First-principles data

When CsLiHfSe$_{3}$ in No. 63 is calculated with r2SCAN+rVV10 shifted to the HSE06 gap, the theoretical offset of the absorption onset above the band gap is 0.06 eV, the E$_{onset}$ (direct absorption, α = 10/μm) is 2.69 eV, the 589 nm absorption coefficient due to k-conserving transitions is 4.4 per μm and the ideal solar cell efficiency η (thickness L = 0.5 μm, direct absorption) is 22.8 %.

When MgSb$_{2}$Te$_{4}$ in No. 12 is calculated with r2SCAN+rVV10 shifted to the HSE06 gap, the theoretical offset of the absorption onset above the band gap is 0.20 eV, the E$_{onset}$ (direct absorption, α = 10/μm) is 1.44 eV, the 589 nm absorption coefficient due to k-conserving transitions is 45 per μm and the ideal solar cell efficiency η (thickness L = 0.5 μm, direct absorption) is 25.4 %.